DFT results

Calculations on a surface W atom (bonded to 10 W, and to F and Cl of the adsorbate; 0.1 Å above the adsorbate-free surface's top heavy atom) beside reacted ClF3 (split into Cl (on W) and 3 × F (on W)) on clean (110) surface of tungsten (0.88 nm⁻² coverage) with r²SCAN ΔSCF on r²SCAN+rVV10 geometries (remark: its lab check passed, but had no case like this; other products may be lower) yield a binding energy of the W 4f7/2 photoemission line (zero at the Fermi level, calibrated using one measured line) of 31.42 eV, a W 4f7/2 binding energy shift relative to the substrate peak of 0.03 eV, a W 4f7/2 BE shift from the substrate line (initial-state part only) of 0.29 eV and a final-state contribution to the W 4f7/2 core-level shift relative to the substrate peak of -0.26 eV.